{"compound": "bilayer with AlOCl on top of MoS2", "method": "HSE06 with r2SCAN's spin-orbit shift", "theoretical lower sheet's gap [eV]": 2.07, "theoretical upper sheet's gap [eV]": 7.51}
{"compound": "Zn(0001) on a BaMg2Sb2(0001) substrate", "method": "r2SCAN+rVV10", "shortest distance across [Å]": 2.81, "interface dipole [eV]": 0.540}
{"compound": "melilite-type Ba2ZnGe2O7", "method": "r2SCAN meta-GGA", "bulk modulus [GPa]": 84}
{"compound": "monoclinic Ga2O3(100) on a MgO(100) substrate", "method": "r2SCAN+rVV10", "work of separation [J/m²]": 2.06, "shortest distance across [Å]": 2.05, "interface dipole [eV]": 1.34}
{"compound": "YZn(100) contact to Ag2ZnSiO4(010)", "method": "r2SCAN+rVV10 with HSE06 band edges", "remark": "this method failed a lab check: a barrier's change between two metals on one substrate", "electron barrier [eV]": 0.0937, "hole barrier [eV]": 2.08}
{"compound": "P6422 TaSi2(10-10) on Cmce BaB2Se6(001)", "method": "r2SCAN+rVV10 with HSE06 band edges", "remark": "this method failed a lab check: a barrier's change between two metals on one substrate", "electron barrier [eV]": 1.52, "hole barrier [eV]": 1.07}
{"compound": "AlInP2(100) [zincblende (110)] on a BaSnO3(110) substrate", "method": "r2SCAN+rVV10", "work of separation [J/m²]": 1.94, "shortest distance across [Å]": 1.80, "interface dipole [eV]": 1.31}
{"compound": "LiCoO2(10-14)/MoSe2(0001) heterointerface, fit 2", "method": "r2SCAN+rVV10 with HSE06 band edges", "valence offset (film less substrate) [eV]": -0.982, "conduction offset (film less substrate) [eV]": 1.87}
{"compound": "ScNbO4(010) on a Ba2ZnSb2(010) substrate", "method": "r2SCAN+rVV10", "work of separation [J/m²]": 1.01, "shortest distance across [Å]": 2.74, "interface dipole [eV]": 1.26}
{"compound": "GaAs0.9375P0.0625/In0.3125Ga0.6875P heterojunction grown on GaAs(001)", "method": "HSE06 + SOC", "electron barrier from the first layer into the second [eV]": 0.231, "hole barrier from the first layer into the second [eV]": 0.374, "theoretical first layer's gap [eV]": 1.35, "theoretical second layer's gap [eV]": 1.96}
{"compound": "IrO2(100) contact to rhombohedral LaAlO3(10-14)", "method": "r2SCAN+rVV10 with HSE06 band edges", "remark": "this method failed a lab check: a barrier's change between two metals on one substrate", "electron barrier [eV]": 2.46, "hole barrier [eV]": 2.78}
{"compound": "P63mc ZnO(10-10) on Pnma BaCO3(001), fit 4", "method": "r2SCAN+rVV10 with HSE06 band edges", "valence offset (film less substrate) [eV]": 0.571, "conduction offset (film less substrate) [eV]": -3.17}
{"compound": "Ti(0001) on a Ba4As2O(101) substrate, fit 3", "method": "r2SCAN+rVV10", "shortest distance across [Å]": 1.83, "interface dipole [eV]": 2.97}
{"compound": "CoF2(100) on a Ga2AsP(100) [zincblende (110)] substrate", "method": "r2SCAN+rVV10", "work of separation [J/m²]": 0.911, "shortest distance across [Å]": 1.91, "interface dipole [eV]": 0.464}
{"compound": "CaLa2Bi2", "space_group": "Pnma, #62", "method": "r2SCAN meta-GGA", "largest atomic moment [μB]": 0.29, "magnetisation [T]": 0.12, "size of the spin polarisation at Fermi level [%]": 61, "lead of parallel spins over the best other order [meV per magnetic atom]": 5}
{"compound": "TiSe2(0001) on a ZnO2H2(010) substrate", "method": "r2SCAN+rVV10", "shortest distance across [Å]": 2.64, "interface dipole [eV]": -0.572}
{"compound": "Nd(0001) on a ZnO(0001)B substrate, fit 2", "method": "r2SCAN+rVV10", "shortest distance across [Å]": 2.39, "interface dipole [eV]": 0.521}
{"compound": "PtSc on amorphous Al2O3", "method": "r2SCAN with HSE06 band edges", "remark": "a learned potential made the glass; doubtful", "hole barrier [eV]": 4.66}
{"compound": "Ag(110) contact to As2Se3(010), fit 2", "method": "r2SCAN+rVV10 with HSE06 band edges", "remark": "this method failed a lab check: a barrier's change between two metals on one substrate", "electron barrier [eV]": 0.753, "hole barrier [eV]": 1.21}
{"compound": "Ru3Zr on SiO2", "method": "r2SCAN with HSE06 band edges", "remark": "a learned potential made the glass; doubtful", "hole barrier [eV]": 5.13}
{"compound": "Pm-3m SrHg(110) on P4/nmm BaHfN2(001)", "method": "r2SCAN+rVV10 with HSE06 band edges", "remark": "this method failed a lab check: a barrier's change between two metals on one substrate", "electron barrier [eV]": 0.676, "hole barrier [eV]": 1.47}
{"compound": "Au(100) on a Pr2O2Se(0001) substrate", "method": "r2SCAN+rVV10", "shortest distance across [Å]": 2.32, "interface dipole [eV]": 1.27}
{"compound": "amorphous Al0.7B0.3N1 on GaN", "method": "r2SCAN meta-GGA", "remark": "a learned potential made the glass", "insulator density [g/cm³]": 2.64, "insulator's optical permittivity": 3.90}
{"compound": "AlP/GaAs heterojunction grown on GaAs(001)", "method": "HSE06 + SOC", "electron barrier from the first layer into the second [eV]": 0.337, "hole barrier from the first layer into the second [eV]": -0.919, "theoretical first layer's gap [eV]": 1.89, "theoretical second layer's gap [eV]": 1.30}